Task: estimate the r²SCAN result for V14RuAs [#221].
Answer: formation energy -0.2 eV/atom

Q: What does r²SCAN give for MoAl3B8 [#166]?
A: The formation energy is -0.1 eV/atom.

Task: estimate the r²SCAN result for In6S7 [#11].
Answer: formation energy -0.7 eV/atom

Task: estimate the r²SCAN result for Se6Br2 [#5].
Answer: formation energy 0.0 eV/atom

Task: estimate the HSE result for Ra2HfO4 [I4/mmm].
Answer: formation energy -3.1 eV/atom

Q: What does r²SCAN give for ThUC2 [#166]?
A: The formation energy is -0.4 eV/atom.

Q: What does r²SCAN give for Ba2HfSe4 [I4/mmm]?
A: The formation energy is -2.0 eV/atom.

Task: estimate the r²SCAN result for Zn2PbAs2 [#164].
Answer: formation energy -0.2 eV/atom